reidite (zirconium orthosilicate) (space group I41/a), point defect Ir_Zr, 1 in 8; DFT-HSE06; calculated gap between filled and empty levels 1.986 eV; net spin moment of the cell 1 μB; largest spin moment on one atom 0.595 μB
monoclinic Ta6WC7 (space group C2/m), (001) surface, 13.9 Å film; DFT-HSE06; density of states within about 0.2 eV of the Fermi level 0.241 states/eV per atom